Calculated properties

[r2SCAN+rVV10] CsAg2SbSe4 (I222, #23): field gradient Vzz (Sb) = 0.36 ×10²¹ V/m², field gradient's asymmetry (Sb) = 0.05, quadrupole coupling size (Sb) = 4.73 MHz, highest NQR line (Sb) = 1.42 MHz, field gradient Vzz (Se) = 41.7 ×10²¹ V/m², field gradient's asymmetry (Se) = 0.62
[r2SCAN] Sr2Au4InSi3 (P-4m2, #115): resistivity times mean free path along worst axis = 16.6 ×10⁻¹⁶ Ω m²
[r2SCAN] CaPd3O6 (Cmmm, #65): electron density of states mass = 3.3 m_e, effective density of conduction states at 300 K = 1.5e+20 per cm³, distance to the next conduction band = 0.29 eV, hole mass = 1.7 m_e, hole density of states mass = 5.1 m_e, effective density of valence states at 300 K = 2.9e+20 per cm³
[r2SCAN] KGd(SO4)2·H2O (P21/c): volume = 12.7 Å³ per atom
[r2SCAN] MnCuZn2 (P4/mmm, #123): unscreened plasma energy of free electrons = 6.28 eV, least unscreened plasma energy over polarisations = 6.14 eV, lowest plasmon = 13.41 eV, plasmonic quality −ε1/ε2 at 633 nm = 0.78, sunlight absorbed by an opaque piece = 30 %, daylight through a 10 nm film = 32 %
[r2SCAN+rVV10] KGaSb (Pmmn, #59): quadrupole coupling size (Sb) = 200 MHz, highest NQR line (Sb) = 59.9 MHz
[HSE06] Na7U5Si4O24 (P-1): theoretical least direct gap = 2.36 eV
[r2SCAN] LiPaIr (P4/nmm): wavelength (dip in reflectance) = 580 nm, reflectance (dip in reflectance) = 42 %
[r2SCAN+U+rVV10] Tl2Ni(H2P2O7)2·2H2O (P-1, #2): elastic constant (C11) = 81.7 GPa, elastic constant (C12) = 11.8 GPa, elastic constant (C13) = 13.1 GPa, elastic constant (C22) = 51.8 GPa, elastic constant (C23) = 13.6 GPa, elastic constant (C33) = 57.2 GPa
[r2SCAN] Sm3Rh2 (R-3): mean Bader charge (Sm) = 1.21 e, mean Bader charge (Rh) = -1.81 e
[r2SCAN] Mg8PdAg2 (C2/m, #12): wavelength (dip in reflectance) = 740 nm, reflectance (dip in reflectance) = 70 %
[r2SCAN] WNi14Cu (P4/mmm, #123): site moments (W) = -0.07 μB, site moments (Cu) = 0.03 μB
[r2SCAN] K3Sn(HF2)F6 (C2/c): mean Bader charge (K) = 0.91 e, mean Bader charge (Sn) = 2.82 e, mean Bader charge (H) = 0.73 e, mean Bader charge (F) = -0.79 e
[r2SCAN+U] Li3FeV(PO4)2F2 (P-1, #2): theoretical least direct gap = 1.05 eV
[r2SCAN+rVV10] Ag3Te2Se4 (C2/m, #12): interband ε2 (0.5 eV) = 30, interband ε2 (0.75 eV) = 29, interband ε2 (1 eV) = 17, interband ε2 (1.25 eV) = 14, interband ε2 (1.5 eV) = 12, interband ε2 (2 eV) = 12
[r2SCAN] La2RhIr (Amm2, #38): absorption of a small sphere in water (400 to 700 nm) = 12 μm²/μm³, absorption of a small sphere in water (700 to 1350 nm) = 3.2 μm²/μm³
[r2SCAN] Hf2NiAs2 (P63/mmc, #194): quadrupole coupling size (Ni) = 7.78 MHz, highest NQR line (Ni) = 3.89 MHz
[r2SCAN] YB4 (P4/mbm): unscreened plasma energy of free electrons = 3.37 eV, least unscreened plasma energy over polarisations = 2.88 eV, lowest plasmon = 2.28 eV, width of clear window above plasmon = 0.00 eV, sunlight absorbed by an opaque piece = 50 %, daylight through a 10 nm film = 51 %
[r2SCAN] TlUVO6 (C2, #5): electron density of states mass = 41 m_e, effective density of conduction states at 300 K = 6.7e+21 per cm³, distance to the next conduction band = 0.02 eV, hole mass = 3.1 m_e, hole density of states mass = 5.2 m_e, effective density of valence states at 300 K = 3e+20 per cm³
[r2SCAN+rVV10] BeSb2F12 (P1, #1): mean electron effective mass = 0.90 electron masses
[r2SCAN] Na3MnV2Se6 (C2/m): field gradient Vzz (Mn) = 1.19 ×10²¹ V/m², field gradient's asymmetry (Mn) = 0.68, quadrupole coupling size (Mn) = 9.53 MHz, highest NQR line (Mn) = 2.66 MHz, field gradient Vzz (V) = -1.90 ×10²¹ V/m², field gradient's asymmetry (V) = 0.83
[r2SCAN shifted to the HSE06 gap] Zn4OF6 (P63mc, #186): refractive index at long wavelengths = 1.65, electronic permittivity = 2.71, refractive index at 589 nm = 1.66, birefringence at long wavelengths = 0.004, birefringence at 589 nm = 0.003, Abbe number = 56
[r2SCAN] Ag5F8 (C2/m, #12): log moment slope with log volume = 2.52, hydrostatic bulk modulus = 27.7 GPa
[r2SCAN+rVV10] BaCuSb3 (Cmcm): plasma frequency = 5.15 eV, rms Fermi velocity = 8.87 ×10⁵ m/s, resistivity times mean free path = 17.4 ×10⁻¹⁶ Ω m², lowest plasma frequency = 1.43 eV, highest plasma frequency = 6.70 eV, resistivity times mean free path along best axis = 10.2 ×10⁻¹⁶ Ω m²